First-principles data

At the DFT (r2SCAN) level, a Ga atom (neighbours O at 1.90, 1.90, 1.90 and 1.95 Å; H at 1.72 Å; nearest metal Ga at 2.98 Å; 1.72 Å from the defect) at interstitial H (charge -1; as H on metal; nearest metals Ga at 1.7 Å, In at 1.9 Å, In at 2.9 Å, In at 3.2 Å and Ga at 3.6 Å) in amorphous In-Ga oxide (In:Ga = 2:1) (remark: not checked against measurements; a learned potential made the glass; usually not the lowest form at this charge; without the cell's charged background, about 0.2 eV higher per unit of positive charge; with the core hole its sign may differ) shows an initial-state chemical shift of the Ga 1s binding energy from its mean in the defect-free film of 0.14 eV and a Ga 1s binding energy shift in the initial-state approximation, relative to the same atom without the defect of -0.02 eV.
At the DFT (r2SCAN) level, a Ga atom (bonded to 4 O; 2.79 Å from the defect) at interstitial H (charge +1; as a hydroxyl; nearest metals Ga at 2.5 Å, Ga at 2.5 Å, Ga at 2.8 Å, Ga at 2.9 Å and Ga at 3.2 Å) in non-crystalline Ga₂O₃ (remark: not checked against measurements; a learned potential made the glass; includes a lasting rearrangement of the glass; without the cell's charged background, about 0.2 eV higher per unit of positive charge; with the core hole its sign may differ) shows an initial-state chemical shift of the Ga 1s binding energy from its mean in the defect-free film of 0.47 eV and a Ga 1s binding energy shift in the initial-state approximation, relative to the same atom without the defect of 0.11 eV.
According to DFT (r2SCAN), a Ga atom (bonded to 4 O; 3.43 Å from the defect) at an O vacancy (charge 0; the missing O was bonded to 1 In, 2 Ga and 1 Zn; nearest metals In at 1.6 Å, Ga at 1.7 Å, Ga at 2.3 Å, Zn at 2.8 Å and Ga at 3.4 Å) in amorphous InGaZnO_x (In/Ga/Zn molar ratio 2/3/1) (remark: not checked against measurements; a learned potential made the glass; with the core hole its sign may differ) has an initial-state chemical shift of the Ga 1s binding energy from its mean in the defect-free film of 0.12 eV and a Ga 1s binding energy shift in the initial-state approximation, relative to the same atom without the defect of -0.03 eV.
At the DFT (r2SCAN) level, a Ga atom (bonded to 4 O; 2.93 Å from the defect) at interstitial H (charge +1; as a hydroxyl; nearest metals Ga at 2.5 Å, Ga at 2.6 Å, Ga at 2.7 Å, Zn at 2.9 Å and Ga at 2.9 Å) in a-Ga-Zn-O (cation ratio Ga:Zn = 2:1) (remark: not checked against measurements; a learned potential made the glass; includes a lasting rearrangement of the glass; without the cell's charged background, about 0.2 eV higher per unit of positive charge; with the core hole its sign may differ) shows an initial-state chemical shift of the Ga 1s binding energy from its mean in the defect-free film of 0.29 eV and a Ga 1s binding energy shift in the initial-state approximation, relative to the same atom without the defect of 0.07 eV.